Crystal & Space group & Theory & Remark & ΔE$_{mix}$ vs. Pbcn PbO$_2$ and Pbcn PbS$_2$ [meV/atom] \\
\hline
triclinic Pb$_4$S$_7$O & P1 & rev-vdW-DF2 & doubtful: it includes the strain energy of another functional's geometry & -6.345 \\